{"compound": "bare amorphous InGaZnO4", "system": "surface In atom (bonded to 6 O; 3.7 Å below the adsorbate-free surface's top heavy atom) beside reacted InEt3 (split into C4H10In (on O) and C2H5 (on In)), coverage 0.86 per nm²", "method": "r²SCAN on r²SCAN+rVV10 geometries", "remark": "one small patch, and a learned potential made the glass; other products may be lower", "Bader charge of In (ground state) [e]": 1.92, "Bader charge of In (with the core hole, counting its charge) [e]": 2.33}
{"compound": "NiSi", "space_group": "Pnma", "system": "In on Si's site", "method": "r2SCAN", "Bader charge of In [e]": 0.59, "magnetic moment of In [μB]": 0.0, "relaxation volume [Å³]": 9.0, "shortest In-Ni distance [Å]": 2.47, "shortest In-Si distance [Å]": 2.77}
{"compound": "In adatom on a free-standing 1H-MoTe2 monolayer containing a single top-layer Te vacancy", "system": "adatom site after deposition from below", "method": "r²SCAN+rVV10", "Bader charge of In [e]": 0.56, "Hirshfeld moment of In [μB]": 0.01, "net spin moment [μB]": 1, "shortest In-Te distance [Å]": 3.12}
{"compound": "bixbyite indium sesquioxide", "system": "Zr dopant on an In site (ZrIn), charge +1, on the In site with 6 O at 2.13 to 2.23 Å, atom: In with 6 O at 2.16 to 2.24 Å, 3.4 Å from the defect", "method": "r2SCAN", "Bader charge of In (ground state) [e]": 1.94, "change in the Bader charge of In (from the perfect crystal) [e]": 0.00}
{"compound": "interstitial In in a bond-switching model of normal-density amorphous SiO2", "system": "charge state +2, ground-state site in each structural model, averaged over models", "method": "r2SCAN", "remark": "the glass is a bond-switching model", "Bader charge of In [e]": 1.50, "net spin moment [μB]": 1}
{"compound": "one In atom on free-standing monolayer 1H-MoSe2 with O in place of one Se of the upper face", "system": "where it lands from below", "method": "r²SCAN+rVV10", "Bader charge of In [e]": 0.65, "Hirshfeld moment of In [μB]": 0.02, "net spin moment [μB]": 1, "shortest In-Se distance [Å]": 2.95}
{"compound": "isolated In atom on substrate-free 1T-TiS2 single layer with a cross-layer S vacancy pair on nearest-neighbour top and bottom sites", "system": "as adsorbed", "method": "r²SCAN+rVV10", "Bader charge of In [e]": 0.71, "shortest In-S distance [Å]": 2.85, "shortest In-Ti distance [Å]": 3.48}
{"compound": "In atom dissolved interstitially in amorphous Si4O5N2", "system": "charge state +3, ground-state site in each structural model, averaged over models", "method": "r2SCAN", "remark": "a learned potential made the glass", "Bader charge of In [e]": 1.72, "net spin moment [μB]": 0}